First-principles data

(11-20) VTiZrN<sub>3</sub> surface [P3m1], film thickness 6.1 Å
functional: DFT-PBE
near-Fermi-level density of states (DOS, window half-width ≈ 0.2 eV): 0.510 states/eV per atom

NiTh, (100) thin film, ca. 14 Å thick
functional: DFT-PBEsol
near-Fermi-level density of states (DOS, window half-width ≈ 0.2 eV): 0.956 states/eV per atom

ReMo<sub>2</sub>S<sub>3</sub>Se<sub>3</sub> [Cm]
functional: r²SCAN+D3(BJ)
near-Fermi-level density of states (DOS, window half-width ≈ 0.2 eV): 0.526 states/eV per atom

nickel disilicide, (111) thin film, ca. 9 Å thick
functional: DFT-PBE
near-Fermi-level density of states (DOS, window half-width ≈ 0.2 eV): 0.323 states/eV per atom

(110) W<sub>3</sub>Nb<sub>2</sub> surface [C2/m], film thickness 12.8 Å
functional: DFT-PBEsol
near-Fermi-level density of states (DOS, window half-width ≈ 0.2 eV): 0.666 states/eV per atom

(100) NiCo<sub>2</sub>VSi<sub>2</sub> surface [Pmn2<sub>1</sub>], film thickness 3.6 Å
functional: rVV10
near-Fermi-level density of states (DOS, window half-width ≈ 0.2 eV): 0.883 states/eV per atom

(11-20) PdBi surface [P6<sub>3</sub>/mmc], film thickness 13.0 Å
functional: DFT-PBE
near-Fermi-level density of states (DOS, window half-width ≈ 0.2 eV): 0.571 states/eV per atom

BiAu<sub>3</sub> [Pmmn]
functional: revPBE
near-Fermi-level density of states (DOS, window half-width ≈ 0.2 eV): 0.441 states/eV per atom